First-principles data

With r2SCAN-D4//PBE0-D3(BJ), we obtain for the gas-phase reaction SiH3(nPr) → SiH4 + propene (remark: not checked against measurements) a reaction enthalpy at 298 K of 114.7 kJ mol⁻¹.

With PBE0-D3(BJ), we obtain for the gas-phase reaction Mg(OMe)2 + H2O → Mg(OH)(OMe) + MeOH (remark: not checked against measurements) a reaction enthalpy at 298 K of 0.9 kJ mol⁻¹ and a reaction entropy change at 298 K, 1 bar of 38 J/(mol K).

With r2SCAN-D4//ωB97X-D3(BJ), we obtain for the metathesis reaction TaBr$_5$ + AlH$_3$ → TaHBr$_4$ + AlH$_2$Br in the gas phase (remark: not checked against measurements) an enthalpy of reaction at 298 K of -46.6 kJ mol⁻¹.

Calculations on the gas-phase reaction GaH2(NEtMe) → GaH2(NHMe) + C2H4 with r2SCAN-D4//PBE0-D3(BJ) (remark: not checked against measurements) yield a reaction enthalpy at 298 K of 83.1 kJ mol⁻¹.

With PBE0-D3(BJ), we obtain for the gas-phase reaction Al(MeCp)I2 → AlI2 + MeCp (remark: not checked against measurements) a reaction enthalpy at 298 K of 310.5 kJ mol⁻¹ and a ΔS at 298 K and 1 bar of 191 J/(mol K).

Calculations on the gas-phase reaction MoCl5 + Si(OH)(OSiH3)3 → Mo(OH)Cl4 + SiCl(OSiH3)3 (second reactant: a molecular model of a lone silanol; surface modeled: silica) with r2SCAN-D4//ωB97X-D3(BJ) (remark: not checked against measurements) yield an enthalpy of reaction at 298 K of 4.0 kJ mol⁻¹.

With CCSD(T)//PBE0-D3(BJ), we obtain for the gas-phase reaction CH2C(NH2)NH2 → CH2C(NH)NH2 + H a reaction enthalpy at 298 K of 358.7 kJ mol⁻¹.

With PW6B95-D3(BJ)//ωB97X-D3(BJ), we obtain for the gas-phase reaction Ru(tmm)(CO)2 + Si(OH)(CH3)(OSiH3)2 → RuH(OSi(CH3)(OSiH3)2)(tmm)(CO)2 (second reactant: a molecular model of a silanol beside a methyl; surface modeled: a low-k organosilicate; tmm: trimethylenemethane) (remark: not checked against measurements; the pair has a much lower bound form, so the molecule may stay on the site instead; a species has a lower, rearranged form; a species is a high-lying triplet, not what would really form) an enthalpy of reaction at 298 K of 147.6 kJ mol⁻¹.